Computed values

According to rev-vdW-DF2//r²SCAN+rVV10, the reaction MoO2Br2 → MoO2Br* + Br* on hydroxylated monoclinic ZrO2(-111), with 4.5 bridging OH per nm² (1.33 nm² cell) (remark: not checked against measurements) has a reaction energy from the separated reactants to the adsorbed products of -2.15 eV.